DFT results

Calculations on Mn on Ga's site next to interstitial F in wurtzite GaN [P63mc] (charge +2, spin 1/2, about Cs symmetry, nucleus: Mn with 4 N at 1.56 to 1.90 Å, part of the defect and with the most spin) with hybrid DFT (HSE06) (remark: not checked against measurements; may be spin-contaminated) yield a quadrupole coupling eQVzz/h of ⁵⁵Mn of -29.7 MHz and a field-gradient asymmetry η of 0.59.